{"formula": "orthorhombic SnFeNb", "sg": "Pnma", "xc": "r²SCAN", "largest local moment [μ_B]": 2.66, "μ_0M_s [T]": 0.00, "magnitude of the spin polarisation of the Fermi-level density of states [%]": 0.00, "energy gain of the FM state over the most stable alternative spin configuration [meV per magnetic atom]": -93}
{"formula": "tetragonal Al4ZnNb10", "sg": "I4/m", "case": "(001) face", "xc": "r²SCAN", "specific surface energy [J/m²]": 2.1}
{"formula": "rhombohedral Hf2ThN2", "sg": "R-3m", "case": "(01-18) face", "xc": "r²SCAN", "specific surface energy [J/m²]": 1.8}
{"formula": "trigonal NiBi2O6", "sg": "P312", "xc": "r2SCAN+U", "formation enthalpy [eV/atom]": -1.0}